Simulation summary

1. Pt$_2$CuAl (space group P4/mmm), Ga substitutional on Cu, sublattice concentration 1/8: GGA-PBEsol substitution energy -0.52 eV